one Mo atom on free-standing pristine monolayer 1H-NbS2 by r2SCAN+rVV10 on rev-vdW-DF2 geometries (remark: this method missed its lab check; noisy, as this method makes the sheet falsely magnetic) → binding energy (at its deepest site, against the free atom, positive if bound) 4.38 eV, energy relative to the free atom (at the transition state for passing through) -1.98 eV